rev-vdW-DF2 gives C2H5 adsorbed on Al/Rh-terminated RhAl(110) a shortest interfacial C–Rh bond, adsorbate C to surface Rh of 2.20 angstrom, a longest carbon-hydrogen bond length in the adsorbate of 1.11 angstrom and a r(C–C) within the adsorbate of 1.52 angstrom.

RPBE//rev-vdW-DF2 gives the reaction WOF4(g) + 5 SiH3N(CH3)2(g) → WSi2(s) + 5 CH3NCH2(g) + 2 SiF2(g) + SiO(g) + 10 H2(g) (remark: this method missed its lab check, putting depositions too far uphill) a ΔEel for the reaction of 6.68 eV, a reaction free energy at 200 °C with each gas at 1 bar of -1.94 eV, a reaction free energy at 300 °C with each gas at 1 bar of -3.47 eV and a reaction free energy at 400 °C with each gas at 1 bar of -5.00 eV.

ωB97M-V//r²SCAN+rVV10 gives SiCl4 on the bare (0001) facet of hexagonal La2O3 (coverage 0.83 per nm², reacted: split into SiCl3 (on La and O) and Cl (on La), 1 Si-Cl bond opened) (remark: not checked against measurements; other products may be lower) an energy of reactive adsorption from the gas phase, negative for exothermic adsorption of -2.86 eV.

harmonic transition-state theory on r²SCAN+rVV10//rev-vdW-DF2 gives O2* → 2 O* on O-precovered Rh(111) (6.0 O/nm²) (surface cell area 1.01 nm²) (remark: the same calculation in rev-vdW-DF2 missed its lab check on clean surfaces' barriers; any barrier to entering the layer is left out; the slab's lower magnetic state isn't used) a log10 of the reactive uptake coefficient at 300 °C, excluding site blocking by the layer of 0.0.

ωB97M-V//ωB97X-D3(BJ) gives the gas-phase ion-pair formation e⁻ + MeOCH2CH2OMe → CH3OCH2CH2⁺ (rearranged) + OCH3⁻ + e⁻ (parent molecule: 1,2-dimethoxyethane) (remark: not checked against measurements) a thermochemical threshold Eth(0 K) of 7.95 eV.

scalar-relativistic LDA predicts that a pair of neutral N and Cd atoms in vacuum (collision: head-on, energy: CM frame, electronic state: lowest found) (remark: not checked against measurements) has a distance of closest approach at 1000 eV of 0.4395 angstrom and a distance of closest approach at 3000 eV of 0.283 angstrom.

rev-vdW-DF2//r²SCAN+rVV10 gives Me2AlCl adsorbed on the Si(100)-(2×1) surface with each dimer atom capped by one F (non-dissociative adsorption, θ = 0.85 nm⁻²) (remark: not checked against measurements; counts from the monomer, though the vapour can be largely dimers; at best metastable, as a reacted form is lower in r2SCAN+rVV10) an adsorption energy E_ads (negative = exothermic) of -0.77 eV.

HSE06 predicts that a regular Si-Si bond near the interface of SiO2 on relaxed Si0.25Ge0.75(001) (0.7 Å into the Si0.25Ge0.75 from interface 2, total charge 0, reaction: Si-Si + H2 → Si-H + H-Si) (remark: one path at one site in one model; not checked against measurements) has an energy of reaction (final minus initial state) of -0.34 eV.

RPBE//rev-vdW-DF2 predicts that SiBr3N(CH3)2* dissociation to N(CH3)2* + SiBr3* on NbSi2(10-12)-Si (remark: the reactant is unbound in this method, so this means little) has a barrier height from the adsorbed reactant to the transition state of 1.34 eV.

PBEsol on r²SCAN geometries predicts that one excess Li atom in organosilicate low-k dielectric (SiCOH) with 1/4 of bridges as CH2 (defect charge +1, ensemble average over cells) (remark: not checked against measurements; the glass is a bond-switching model) has an Em for migration 10 Å away from the lowest-energy site of 0.65 eV.

PBEsol on r²SCAN+rVV10 geometries gives perovskite BaTiO3 with 3 Ti replaced by Sn in a supercell of 8 formula units (monoclinic Cm, one special quasirandom structure, stress-free, pseudocubic axes a ≤ b ≤ c) (remark: not checked against measurements) an average barium Born charge along a of 2.78 e, a mean Born effective charge Z*bb of Ba of 2.80 e, an average c-axis Born charge of barium of 2.80 e, an average tin Born charge along a of 5.17 e, a mean Born effective charge Z*bb of Sn of 4.71 e and an average c-axis Born charge of tin of 4.71 e.

rev-vdW-DF2 on r²SCAN+rVV10 geometries gives one triplet O2 molecule in methyl-terminated OSG (SiCOH) with Me/Si ≈ 0.67 (Si27C18O45H54 cell) (closest guest–host pair O···H at 2.43 Å, in one cell's bottleneck centred 1.81 Å from the nearest atom of the glass without the guest) (remark: not checked against measurements; the glass is a bond-switching model; the search can miss sites where the gas takes an electron or reacts; what the saddle joins is unconfirmed; the top is approximate, as no saddle converged) an activation energy of permeability (peak of the lowest-barrier path across the glass, gas-phase reference) of 0.24 eV and an activation energy for diffusion, from the most stable site to the top of the easiest path through the glass of 0.48 eV.

PBE0-D3(BJ)//ωB97X-D3(BJ) gives the gas-phase ion-pair formation e⁻ + SeH(SH) → SeH⁺ + SH⁻ + e⁻ (remark: not checked against measurements) a thermochemical threshold Eth(0 K) of 9.99 eV.

r²SCAN+rVV10 predicts that the reaction N-H* + SiMe2(NMe2)2 → N-SiMe2(NMe2)* + HNMe2 (first ligand exchange) on beta-Si3N4 (0001) surface, 6.0 NH2/nm² + 6.0 NH/nm² (1.50 nm² surface cell) (remark: this method missed its lab check on barriers) has an Ea from the adsorbed state of 1.72 eV, a transition-state energy relative to the separated reactants of 1.12 eV, a barrier for the back reaction of the adsorbed products of 1.85 eV and an effective energy barrier including the desorption step (largest climb from any state to any later state) of 1.72 eV.

rev-vdW-DF2//r²SCAN+rVV10 predicts that the reaction ZrCp(NMe2)3 → C11H22N3Zr* + H* (by C-H scission; ZrCp(NMe2)3 = (cyclopentadienyl)tris(dimethylamido)zirconium) on pristine W(110) (1.13 nm² supercell) (remark: not checked against measurements) has a reaction energy to the adsorbed products, relative to the separated reactants of -3.97 eV.

HSEsol predicts that a vacancy of Ge next to a vacancy of Si in zinc-blende SiGe (F-43m) (an ordered alloy, in its lowest form at each charge) (remark: the spin is unsure; not checked against measurements) has a V_rel (q = -1, EF = VBM) of -36.6 Å³, a relaxation volume for q = -1, EF at the CBM of -33.9 Å³, a (dE_f/dε_∥)_min over orientations, (001) biaxial strain, tension positive, q = -1, EF = E_VBM of 135 meV/%, a (dE_f/dε_∥)_max over orientations, (001) biaxial strain, tension positive, q = -1, EF = E_VBM of 375 meV/%, a strain derivative of the defect formation energy for uniaxial stress along [110] (tensile strain positive), charge state -1, EF at the VBM, minimum over defect orientations of 32 meV/% and a maximum strain derivative of the defect formation energy over orientations, uniaxial tension along [110], charge state -1, Fermi level at the VBM of 327 meV/%.